DFT results

magnesium polonide (MgPo) (F-43m) was studied in hybrid DFT (HSE06), where its bulk modulus equals 32 GPa.